P-3m1 La2O3(0001) on P63/m Sr3GaN3(0001) / r2SCAN+rVV10 / work of separation 1.00 J/m² / shortest distance across 2.23 Å / interface dipole 0.93 eV
I4/mmm Hf3Te2(001) on R-3c Zr3O(10-11) / r2SCAN+rVV10 / work of separation 1.45 J/m² / shortest distance across 2.70 Å / contact potential 0.86 eV
AlBe on amorphous HfO2 / r2SCAN with HSE06 band edges (remark: a learned potential made the glass; doubtful) / hole barrier 4.342 eV
AlAs1−xPx (x = 0.5625)/AlxGa1−xAs (x = 0.5) heterojunction, strained to GaAs (001) / HSE06 + SOC / electron barrier from the first layer into the second 0.532 eV / hole barrier from the first layer into the second -0.478 eV / calculated first layer's gap 1.902 eV / calculated second layer's gap 1.956 eV
Al(111) on YF3(111) (β-YF3 structure) / r2SCAN+rVV10 with HSE06 band edges / electron barrier 3.10 eV
AgNbxSb1−xO3 (x = 0.75)/CaHfO3 heterojunction, strained to SrTiO3 (001) / a dielectric-dependent hybrid + SOC / hole barrier from the first layer into the second 0.899 eV / calculated first layer's gap 2.557 eV / calculated second layer's gap 6.712 eV
Fddd InOF(011) on R-3m SrZrN2(10-14) / r2SCAN+rVV10 with HSE06 band edges / valence offset (film less substrate) -2.72 eV / conduction offset (film less substrate) -0.73 eV
orthorhombic ZrO2(210) on an orthorhombic AlGaN2(100) [wurtzite (11-20)] substrate / r2SCAN+rVV10 with HSE06 band edges / valence offset (film less substrate) -1.28 eV / conduction offset (film less substrate) -0.17 eV
Y3Si5/Si(110) stack, with segregated C / r²SCAN / interface energy 1.18 J/m²
rhombohedral Ti5Al2C3(0001) on a cubic YbIn(111) substrate / r2SCAN+rVV10 / work of separation 2.89 J/m² / shortest distance across 2.95 Å / contact potential 0.55 eV
rhombohedral TlBiS2(0001) on a rhombohedral RbHoSe2(0001) substrate / r2SCAN+rVV10 / work of separation 0.94 J/m² / shortest distance across 3.26 Å / interface dipole 3.35 eV
Pnma IrSi(101) on Fm-3m PbS(100) / r2SCAN+rVV10 / shortest distance across 2.19 Å / interface dipole 1.04 eV
Nb/CdZnTe2(110) stack / r²SCAN / interface energy 0.71 J/m²
CuPd(110)/Ta2O5(111) (B-type pentoxide structure) / r2SCAN+rVV10 (remark: this method failed a lab check: a work of adhesion's change between two substrates) / work of separation 1.08 J/m² / work of adhesion (at most twice the metal's surface energy) 1.08 J/m² / contact angle 117 degrees
GaAs/InxAl1−xP (x = 0.5625) heterojunction, strained to Al0.8125Ga0.1875As (001) / HSE06 + SOC / electron barrier from the first layer into the second 0.227 eV / hole barrier from the first layer into the second 0.696 eV / calculated first layer's gap 1.276 eV / calculated second layer's gap 2.199 eV
cubic HoHg(110) on a cubic SrHg(100) substrate / r2SCAN+rVV10 / work of separation 1.74 J/m² / shortest distance across 2.83 Å / contact potential -0.04 eV